intermetallic TiCo$_{2}$ (space group #194) was studied in DFT (r2SCAN), where its zz component of the Ti electric-field-gradient tensor in its principal axis system equals 0.12 ×10²¹ V/m², its Ti-site field-gradient asymmetry parameter equals 0.00, its Ti quadrupolar coupling constant C$_{Q}$ (absolute value) equals 0.723 MHz and its highest zero-field quadrupole resonance frequency of the Ti nuclei equals 0.155 MHz. cubic hafnium pyrovanadate (space group #205) was studied in DFT (r2SCAN), where its zz component of the Hf electric-field-gradient tensor in its principal axis system equals 0.89 ×10²¹ V/m², its Hf-site field-gradient asymmetry parameter equals 0.00, its Hf quadrupolar coupling constant C$_{Q}$ (absolute value) equals 72.1 MHz, its highest zero-field quadrupole resonance frequency of the Hf nuclei equals 15.5 MHz, its zz component of the V electric-field-gradient tensor in its principal axis system equals 2.49 ×10²¹ V/m² and its V-site field-gradient asymmetry parameter equals 0.00. Within DFT (r2SCAN), Mg8Pd2Zn (space group C2/m) is found to have a ⟨q$_{Bader}$⟩(Mg) of 1.40 e, a ⟨q$_{Bader}$⟩(Pd) of -4.07 e and a ⟨q$_{Bader}$⟩(Zn) of -3.08 e. Within r2SCAN+rVV10, Ba2BiPaS6 (space group C2/m) is found to have a m$_{e}$* at 19° from c of 6.5 m0, an electron effective mass at 19° from the normal to the bc plane of 9.3 m0 and an electron m* (∥ b) of 12 m0. Within r2SCAN+rVV10, CoVSe$_{2}$ (cobalt vanadium selenide) (space group #115) (remark: metallic, and in good metals electrons carry most of the heat) is found to have a B/G of 1.48, a speed of sound (longitudinal) of 3.36 km/s, a transverse sound velocity of 2.00 km/s, an average sound velocity of 2.22 km/s, a Debye temperature of 242 K and a κ$_{min}$ of 0.55 W/(m·K). Within r2SCAN+rVV10, Cs$_{4}$PaO$_{4}$ (cesium protactinium oxide) (space group #12) is found to have a 5p orbital population per Cs atom (occupied states) of 5.9, an occupied Cs 5p band centre relative to E$_{F}$ of -10.61 eV, a 6d orbital population per Pa atom (occupied states) of 1.7, an occupied Pa 6d band centre relative to E$_{F}$ of -4.94 eV, a 5f orbital population per Pa atom (occupied states) of 1.5 and an occupied Pa 5f band centre relative to E$_{F}$ of -3.78 eV. Within r2SCAN+rVV10, C$_{14}$H$_{16}$ (space group #2) is found to have a bulk modulus B$_{0}$ of 11 GPa. intermetallic Y$_{3}$ScIn$_{12}$ (space group #123) was studied in DFT (r2SCAN), where its minimum In–In interatomic distance equals 3.17 angstrom, its first-neighbor distance r(Sc–In) equals 3.17 angstrom and its first-neighbor distance r(Y–In) equals 3.24 angstrom. YMg5Pt2 (space group Immm) was studied in DFT (r2SCAN), where its yttrium 4d density of states at the Fermi energy per eV per yttrium atom equals 0.88 and its platinum 5d density of states at the Fermi energy per eV per platinum atom equals 0.16. Within r2SCAN+rVV10, Li₂Ba₂CeSe₅ (space group C2/m, No. 12) is found to have an electron m* (∥ b) of 7.2 m0. (C6H10N2)Cl2 (space group P-1) was studied in r2SCAN+rVV10, where its elastic constant C$_{44}$ equals 13.0 GPa, its elastic constant C$_{55}$ equals 13.5 GPa, its elastic constant C$_{66}$ equals 9.0 GPa, its elastic constant C$_{14}$ equals 0.4 GPa, its elastic constant C$_{15}$ equals 2.1 GPa and its elastic constant C$_{16}$ equals 3.4 GPa. Within DFT (r2SCAN), SrYAl (space group Cmcm) is found to have a small-sphere absorption in water over the 400–700 nm range of 31 μm²/μm³ and a small-sphere absorption in water over the 700–1350 nm range of 7.9 μm²/μm³. Within DFT (r2SCAN), intermetallic MgPd$_{9}$Ga$_{2}$ (space group #123) is found to have a real part of the dielectric constant at a wavelength of 633 nm of -2.4 and an imaginary part of the dielectric constant at a wavelength of 633 nm of 27. intermetallic Co$_{3}$AuAl$_{4}$ (space group #123) was studied in DFT (r2SCAN), where its CIE L* equals 70, its CIELAB a* equals -4, its CIELAB b* (+ yellow, − blue) equals -4 and its metric chroma C*$_{ab}$ equals 6. Within DFT (r2SCAN), GdZnSbO (space group #129) is found to have a zz component of the O electric-field-gradient tensor in its principal axis system of -0.119 ×10²¹ V/m², an O-site field-gradient asymmetry parameter of 0.00, an O quadrupolar coupling constant C$_{Q}$ (absolute value) of 0.074 MHz and a highest zero-field quadrupole resonance frequency of the O nuclei of 0.022 MHz. Within r2SCAN+rVV10, KSrYCl6 (space group P-31c) is found to have a ⟨V$_{Bader}$⟩(K) of 21.9 Å³, a ⟨V$_{Bader}$⟩(Sr) of 19.0 Å³, a ⟨V$_{Bader}$⟩(Y) of 13.9 Å³ and a ⟨V$_{Bader}$⟩(Cl) of 37.2 Å³. Within DFT (r2SCAN), SrC$_{2}$O$_{4}$·H$_{2}$O (space group #2) is found to have an elastic constant C$_{24}$ of -0.5 GPa, an elastic constant C$_{25}$ of 5.7 GPa, an elastic constant C$_{26}$ of 3.5 GPa, an elastic constant C$_{34}$ of -1.7 GPa, an elastic constant C$_{35}$ of 15.6 GPa and an elastic constant C$_{36}$ of 13.6 GPa. Within DFT (r2SCAN), Ba$_{2}$ZnO$_{3}$ (barium zinc oxide) (space group #15) is found to have a Zn quadrupolar coupling constant C$_{Q}$ (absolute value) of 55.4 MHz and a highest zero-field quadrupole resonance frequency of the Zn nuclei of 16.5 MHz. Within DFT (r2SCAN), intermetallic MgAg$_{3}$Ga$_{3}$ (space group #148) is found to have a (ρλ)_max (worst transport axis) of 20.0 ×10⁻¹⁶ Ω m². LaPd3Si (space group Imma) was studied in DFT (r2SCAN), where its real part of the dielectric constant at a wavelength of 633 nm equals -0.28 and its imaginary part of the dielectric constant at a wavelength of 633 nm equals 19. Within r2SCAN+rVV10 shifted to the HSE06 gap, C$_{11}$H$_{15}$ClN$_{4}$O (space group #2) is found to have an optical absorption edge at 1 μm⁻¹ (direct transitions only) of 4.05 eV, a computed absorption threshold measured from the band-gap energy of 0.01 eV, an optical absorption edge at 10 μm⁻¹ (direct transitions only) of 4.08 eV, an α$_{direct}$ at λ = 589 nm of 0.00 per μm and an ideal solar cell efficiency for a 0.5 μm thick absorber with direct absorption only of 0.0 %. NiIn$_{2}$SnO$_{6}$ (nickel indium tin oxide) (space group #146) was studied in r2SCAN+U shifted to the HSE06 gap, where its ordinary refractive index at 589 nm equals 2.08 and its n$_{c}$(589 nm) equals 2.04. Within DFT (r2SCAN), intermetallic La$_{3}$Zn$_{2}$Al (space group #164) is found to have a ⟨q$_{Bader}$⟩(La) of 1.10 e, a ⟨q$_{Bader}$⟩(Zn) of -1.01 e and a ⟨q$_{Bader}$⟩(Al) of -1.28 e. Within DFT (r2SCAN), Cu$_{6}$PS$_{5}$Br (space group #161) is found to have an electron effective mass of 0.59 m0.